alpha-cristobalite SiO2 (101) surface carrying 4.9 × 10¹⁴ single silanols/cm², band of the bend of OH bonded to Si (mixed with the Si-O stretch of OH bonded to Si; motion of the slab's own bonds; the higher in wavenumber of 2 such; one mode per cell) at the reacting site before the step Ga-O-H* + HfCl4 → Ga-O-HfCl3* + HCl (earlier: GaMe3 binds at O-H and loses Me as CH4, then H2O replaces the grafted group's Me with OH, releasing CH4 (twice)), 1.6 nm² supercell | rev-vdW-DF2 (remark: not checked against measurements) | I_IR per cell (E ⊥ surface) 290 km/mol
Ru(0001), with a quarter layer of O in hcp hollows (2×2), band of the bend of CH bonded to two C and Ru (mixed with the C-C stretch of CH bonded to two C and Ru; the 3rd highest in wavenumber of 5 such; 6 modes per cell) at the reacting site after the step RuCp2 → C10H9Ru* + H* (RuCp2 dissociates at a C-H bond of a ring), 1.0 nm² cell | rev-vdW-DF2 (remark: not checked against measurements; the product may have lower forms) | I_IR per cell (E ⊥ surface) 2.5 km/mol
bare monoclinic HfO2(-111), band of the antisymmetric deformation of CH3 bonded to Si (mixed with the umbrella of CH3 bonded to N; 4 modes per cell) at the reacting site after the step SiMe2(NMe2)2 → SiMe2(NMe2)* + NMe2*, 1.3 nm² cell | PBEsol (remark: not checked against measurements; the product may have lower forms) | I_IR per cell (E ⊥ surface) 2.8 km/mol
clean Mo(110), band of the rock of CH3 bonded to Al and Mo (mixed with the rock of CH3 bonded to Al; the lower in wavenumber of 2 such; one mode per cell) at the reacting site after the step AlMe3 → AlMe2* + Me*, 1.1 nm² supercell | rev-vdW-DF2 (remark: not checked against measurements; the product may have lower forms) | I_IR per cell (E ⊥ surface) 0.1 km/mol
Si(110) slab with H atoms on the remaining surface sites, band of the Si-H stretch of SiH bonded to Ge and two Si (one mode per cell) beside the reacting site before the step B2H6(g) → BH3* + BH3(g) (at two bonded surface atoms (bare Ge and bare Ge)), 1.3 nm² supercell | PBEsol (remark: not checked against measurements) | I_IR per cell (E ⊥ surface) 8.6 km/mol
OH-terminated amorphous InGaZnO4 (6.9 OH nm⁻²), band of the bend of OH bonded to Ga (the higher in wavenumber of 2 such; one mode per cell) at the reacting site after the step O-ZrCl3* + H2O → O-ZrCl2(OH)* + HCl (earlier: ZrCl4 binds at O-H and loses Cl as HCl), 1.2 nm² supercell | PBEsol (remark: not checked against measurements; one small patch, and a learned potential made the glass; other bonds also changed, which the equation doesn't show; the product may have lower forms) | I_IR per cell (E ⊥ surface) 9.5 km/mol
AlN(10-10), with one NH2 on each top Al and one H on each top N, band of the antisymmetric Al-N stretch of NH bonded to three Al (one mode per cell) at the reacting site before the step N-H* + MoO2Cl2 → N-MoO2Cl* + HCl, 0.9 nm² cell | rev-vdW-DF2 (remark: not checked against measurements; less sure, as it couples to atoms that were held) | I_IR per cell (E ⊥ surface) 0.3 km/mol
β-Si3N4(0001) surface terminated with 6.0 NH2 and 6.0 NH per nm², band of the antisymmetric C-H stretch of CH2 bonded to two C (mixed with the antisymmetric C-H stretch of CH3 bonded to C; one mode per cell) at the reacting site after the step N-H* + Si(nPr)(OMe)3 → N-Si(nPr)(OMe)2* + MeOH, 1.5 nm² supercell | PBEsol (remark: not checked against measurements; the product may have lower forms) | I_IR per cell (E ⊥ surface) 1.0 km/mol
Ir(111) with fcc-site O at one-quarter-monolayer coverage in a (2×2) arrangement, band of the bend of IrH bonded to 9 Ir (the higher in wavenumber of 2 such; one mode per cell) at the reacting site after the step Pt(MeCp)Me3 → C9H15Pt* + H* (Pt(MeCp)Me3 dissociates at a C-H bond of the ring's methyl), 1.0 nm² supercell | r2SCAN+rVV10 (remark: not checked against measurements; the product may have lower forms) | I_IR per cell (E ⊥ surface) 0.3 km/mol